compound, symmetry, functional, conduction-band effective mass [m_0]
C14H7N3O6, P2/c, r²SCAN+rVV10, 3.10
Ba2PaScAs4, P2/m, r²SCAN+rVV10, 0.36
CsMnICl2, R-3m, r²SCAN+U+rVV10, 3.20
Lu2MgWO6, P1, r²SCAN+U, 11.00
LiUO3, R3c, r²SCAN+U, 3.50
C12H14O5S, P-1, r²SCAN+rVV10, 9.50
Ag2Co2GeO6, C2/m, r²SCAN+U, 0.42
Cs3PrTm2Se6, C2/m, r²SCAN+rVV10, 0.48
ordered Ba0.8Ca0.2Se, R-3m, r²SCAN+rVV10, 0.43
sodalite-type Li4Al3Ge3O12Br, -, r2SCAN, 0.50
MnRh2S4, Fd-3m, r2SCAN, 0.53
AgZn2F6, P42/mnm, r2SCAN, 17.00